First-principles data

At the r2SCAN, for one domain at 0 K level, AlO6Sm3 (Cmc21, No. 36) shows a magnitude of the longitudinal piezoelectric coefficient d_33 along c of 1.0 pC/N.

At the r2SCAN, for one domain at 0 K level, Cu2MgSe4Si (Pmn21, No. 31) shows a magnitude of the longitudinal piezoelectric coefficient d_33 along c of 3.0 pC/N.